First-principles data

lithium scandium manganese sulfide (Li2ScMnS4) in No. 10, substitutional titanium on the scandium site (Ti_Sc), 1/4 substitution by vdW-DF-cx (remark: doubtful: it includes the strain energy of another functional's geometry) → energy of substitution 1.26 eV
barium rhodium bismuth oxide (BaRhBiO6) in No. 149, (11-20) slab, d_slab = 8.1 Å by BEEF-vdW → electron affinity (EA) 6.26 eV
ordered Sn0.2Ge0.6Si0.2 in No. 44 by GGA-PBEsol → N(E) within ~0.4 eV of E_F 0.068 states/eV per atom
Sr3Sn2O7 in Cmcm, Rb substituting for Sr (5-fold site), 1 in 6 by r2SCAN meta-GGA → energy of substitution 5.26 eV
In2Ga5P2As5 in Imm2 by r2SCAN meta-GGA → length of lattice vector a 4.042 angstrom, b lattice parameter 4.049 angstrom, cell length c 40.28 angstrom
intermetallic TaMo in No. 99, neutral molybdenum-site vacancy (V_Mo) (next to 9 Mo and 5 Ta), Ta-rich environment, 24 atoms per supercell by HSE06 hybrid DFT (remark: doubtful: it includes the strain energy of another functional's geometry) → E_form 4.23 eV
scandium gallium aluminum nitride (Sc4GaAl2N7) in No. 8, neutral nitrogen-site vacancy (V_N) (site 3 of 7), relative to the pure elements, supercell of 28 atoms by r2SCAN+rVV10 → E_form 3.53 eV
intermetallic VFe2Pt2, (001) film, ~8 Å slab cut parallel to {110} of the tetragonal parent structure, with Ni occupying the outermost Pt sites by vdW-DF-C09 (remark: doubtful) → magnetization M 0.80 μB per atom
cesium gallium chloride (CsGaCl3) in No. 2 by GGA-PBEsol (remark: without LO-TO splitting) → top zone-centre optical mode 364 cm⁻¹
Bi1 La2 Sb1 Sc1 Zr1 in No. 44 by HSEsol → mean atomic volume 28.3 Å^3/atom
Ti2TaWCo8Ni4 in Fmm2 by EAM (force field) → arithmetic mean of the Voigt and Reuss shear moduli 57.55 GPa, polycrystalline Young's modulus (Hill) 155.5 GPa, highest Γ-point phonon frequency of the simulation cell 340.9 cm⁻¹, Poisson's ratio from the Hill-averaged bulk and shear moduli 0.351, longitudinal sound velocity v_l (polycrystalline) 5.050 km s⁻¹, v_t (polycrystal) 2.418 km s⁻¹
calcium platinum aluminum silicide (Ca2Pt4Al3Si) in No. 115 by r2SCAN meta-GGA → N(E) within ~0.4 eV of E_F 0.448 states/eV per atom
intermetallic ZrGa2Al3 (001) surface in No. 15, d_slab = 15.6 Å by r2SCAN+SOC → work function 4.09 eV
intermetallic Y5InGa2 in No. 140, neutral oxygen interstitial (O_i), relative to the pure elements, supercell of 32 atoms by r2SCAN meta-GGA → E_form -6.57 eV
intermetallic PtPdNi2 (11-20) surface in No. 160, d_slab = 8.0 Å by HSE06 hybrid DFT (remark: doubtful: it includes the strain energy of another functional's geometry) → E_surf 1.71 J/m²
bcc Ta (001) surface, d_slab = 8.2 Å by WC → work function 3.86 eV [measured: work function = 4.15 eV (single crystal, (001) face)]
Co2ZnSi in P4/mmm, (110) surface, 3.8 Å film by DFT-LDA → work function 4.99 eV
SrCoGa5 in P4/mmm, Ge substituting for Ga (12-fold site), 1 in 20 by r2SCAN+SOC → energy of substitution -0.01 eV
dysprosium aluminum silicide (DyAl2Si2) in No. 164 by HISS (remark: not the ground state) → magnetization M 1.02 μB per atom
ordered Mg0.25Cd0.5Zn0.25Se in No. 6, neutral antisite zinc on the magnesium sublattice (Zn_Mg), relative to the pure elements, supercell of 32 atoms by r2SCAN meta-GGA → E_form 1.35 eV
potassium indium chloride (KInCl3) in No. 148 by MACE-MPA-0 (machine-learned potential) → arithmetic mean of the Voigt and Reuss shear moduli 5.81 GPa, polycrystalline Young's modulus (Hill) 15.52 GPa, C11 29.03 GPa, C12 15.93 GPa, C13 11.02 GPa, C33 16.75 GPa
ordered Si0.5Ge0.5S2 in No. 88 by rev-vdW-DF2 → calculated electronic band gap 0.93 eV
tungsten molybdenum chromium carbide (W4Mo3CrC8) in No. 38, neutral molybdenum-site vacancy (V_Mo) (site 3 of 3), 32-atom host supercell by r2SCAN+rVV10 → N(E) within ~0.4 eV of E_F 0.287 states/eV per atom
gallium antimonide (GaSb) in No. 166, (0001) slab, d_slab = 14.2 Å by r2SCAN meta-GGA → work function 5.01 eV [measured: GaSb (zincblende, F-43m): work function = 4.76 eV]